First-principles data

trigonal Te (P3_121), phosphorus interstitial, with the pure elements as reservoirs by HSE06 hybrid DFT (remark: an unsure finite-size correction; a lower state may be missing; not checked against measurements) → favored charge state for the Fermi level at the gap center 1 e, formation energy at the VBM for charge state +3 1.97 eV
free-standing hexagonal BN monolayer with one N atom replaced by Ru by r2SCAN+rVV10 → favoured charge state q for E_F in the middle of the gap 0.00 e